InGa2N3 in Cmc21
functional: PBEsol+D3(BJ)
calculated energy band gap: 0.99 eV

CeCuSb2 in P4/nmm, No. 129
functional: PBEsol
spin polarization ratio near the Fermi energy: 64.13 %
largest atomic spin magnetic moment: 0.423 μ_B

zinc-blende boron arsenide(110), 6.8 Å thick film
functional: PBE
surface formation energy: 1.44 J/m^2

NbSSe7TaW2 in Pm, No. 6
functional: r²SCAN+rVV10
DOS within ~0.4 eV of EF: 0.330 states/eV per atom

ordered Hg0.5Zn0.5Te(11-20) in R3m, No. 160, 8.9 Å thick film
functional: WC
calculated energy band gap: 1.13 eV

Al3Cu2(101) in I4/mmm, No. 139, 8.2 Å thick film
functional: LDA
DOS within ~0.2 eV of EF: 0.379 states/eV per atom

Be2Cd3S4Te in I-4m2, (100) surface, 3.9 Å film
functional: PBEsol
surface formation energy: 0.30 J/m^2

C49 zirconium disilicide(001), 3.7 Å thick film
functional: PBE
average nearest-neighbor distance: 2.491 angstrom
slab thickness between the outermost nuclei: 2.109 angstrom
shortest interatomic contact: 2.350 angstrom

Sb2SeTe2 in R3m, No. 160, atomically thin sheet, 3 monolayers
functional: HSE03
remark: doubtful
EA: 4.99 eV

alpha-tantalum(111), 3.8 Å thick film
functional: MACE-MPA-0 (machine-learned potential)
surface formation energy: 2.84 J/m^2
experimental value: Ta (bcc, Im-3m): mean surface energy = 2.8 J/m²

LiO2Ti in I41/amd, No. 141
functional: r²SCAN
DOS within ~0.2 eV of EF: 0.289 states/eV per atom

ScAlO3 in C2/m
functional: MACE-MPA-0+D3(BJ) (machine-learned potential)
ΔEf: -3.49 eV per atom

CoAgAs4 in P21/c, neutral Ag vacancy, 24-atom cell
functional: PBEsol
DOS within ~0.4 eV of EF: 0.383 states/eV per atom

SnSiO4 in Cmmm
functional: PBE
V/N: 10.2 Å^3/atom

beta-germanium nitride in P63/m, No. 176, neutral vacant nitrogen site (site 1 of 2), in the nitrogen-rich limit, using a cell of 28 atoms
functional: WC
remark: doubtful: it includes the strain energy of another functional's geometry
E_form: 2.58 eV

MgHg4S5 in I-4m2
functional: PBEsol
calculated ε(lowest unoccupied) − ε(highest occupied): 0.029 eV

In3La(111) in Pm-3m, No. 221, 11.1 Å thick film
functional: vdW-DF-C09
DOS within ~0.2 eV of EF: 0.618 states/eV per atom

wurtzite AlN in P63mc, (10-10) surface, 13.6 Å film
functional: HSE06@PBE
EA: 2.52 eV
experimental value: AlN (wurtzite, P63mc): electron affinity = 1.9 eV (298 K)

CuPt-ordered InGaP2 in R3m, (11-20) surface, 8.1 Å film
functional: PET-OMAD-S+D3(BJ) (machine-learned potential)
surface formation energy: 0.99 J/m^2

anatase-type zirconia(001), 8.0 Å thick film
functional: HSE06@PBE
EA: 1.88 eV
experimental value: ZrO2 (phase not stated): electron affinity = 2.07 eV

Ba2FeNbO6 (barium iron niobate) in P4/mmm, No. 123
functional: PBEsol
remark: not the ground state
ΔEf: -2.64 eV per atom

AsIn3NP(100) in Imm2, No. 44, 4.0 Å thick film
functional: PBE
calculated smallest valence-to-conduction band gap at the same k-point: 0.456 eV

CoIrNi2Si4 in P21/m
functional: PET-OMat-S (machine-learned potential)
V/N: 12.8 Å^3/atom

orthorhombic SiP in Cmc21, sheet, 2 layers
functional: PBEsol+D3
IP: 5.45 eV

Ga3Lu in Pm-3m, No. 221, substitutional tantalum on the lutetium site, dopant: Ta, 25%
functional: RPBE
remark: doubtful: the k-mesh, or the interpolation on it, may be too coarse
DOS within ~0.4 eV of EF: 0.332 states/eV per atom

BrILa2N2, atomically thin sheet
functional: PBE
calculated energy band gap: 0.73 eV

Hf2S8TiZr in P2/m, No. 10
functional: PBE+D3(BJ)
direction-averaged hole mass mh (harmonic mean): 0.581 m₀

IrO2 (iridium oxide) in P42/mnm, No. 136, neutral vacant iridium site, biaxially strained by +0.75% in the (001) plane, supercell of 24 atoms, oxygen-rich
functional: PBEsol
E_form: 0.41 eV

Al3As2Sb in P3m1, No. 156, substitutional silicon on the antimony site, 1 in every 4 substituted
functional: PBE
remark: doubtful: it includes the strain energy of another functional's geometry
energy of substitution: 0.79 eV

CuAl2O4 (copper aluminate) in Fd-3m, No. 227
functional: PBE
largest atomic spin magnetic moment: 0.632 μ_B

CNbTa in P3m1, No. 156, neutral vacant tantalum site, cell size N_atoms = 27
functional: PBEsol
average nearest-neighbor outward relaxation at the defect site: 0.079 angstrom
maximum change in position of a host atom: 0.079 angstrom

MnNi3O8Ti2 in R-3m, No. 166
functional: SevenNet-0 (machine-learned potential)
bulk modulus: 149 GPa